First-principles data

post-reactive complex in the gas-phase reaction of Al(CH$_{3}$)$_{2}$Cl with HBr to give Al(CH$_{3}$)$_{2}$Br and HCl, 2S+1 = 1 | r2SCAN-D4//ωB97X-D3(BJ) (remark: not checked against measurements) | enthalpy minus the summed enthalpies of the isolated reactants, all at 298 K: -27.6 kJ/mol
gas-phase product complex Zr(N(CH$_{3}$)$_{2}$)3(NH$_{2}$NH)·HN(CH$_{3}$)$_{2}$ from the protonolysis Zr(N(CH$_{3}$)$_{2}$)4 + N$_{2}$H$_{4}$, 2S+1 = 1 | PW6B95-D3(BJ)//ωB97X-D3(BJ) (remark: not checked against measurements) | enthalpy minus the summed enthalpies of the isolated reactants, all at 298 K: -85.0 kJ/mol
reaction intermediate (BCl$_{3}$ + GeH$_{2}$ → BCl$_{2}$GeH$_{2}$Cl, insertion, gas phase), on the singlet surface but off the reaction path, with the old bonds as well as the new | r2SCAN-D4//ωB97X-D3(BJ) (remark: not checked against measurements) | enthalpy minus the summed enthalpies of the isolated reactants, all at 298 K: -84.4 kJ/mol
reactant complex of the gas-phase ligand exchange Ta((CH3)3CN)(N(CH3)2)3 + SiH2Cl2 → TaH((CH3)3CN)(N(CH3)2)2 + SiHCl2N(CH3)2, 2S+1 = 1 | ωB97M-V//ωB97X-D3(BJ) (remark: not checked against measurements) | enthalpy minus the summed enthalpies of the isolated reactants, all at 298 K: -40.0 kJ/mol